{"compound": "Ti5CN4", "space_group": "C2/m, #12", "system": "neutral nitrogen vacancy (site 1 of 2), 30-atom supercell, referenced to the pure elements", "method": "PET-OMAD-S (machine-learned potential)", "E_f [eV]": 3.00}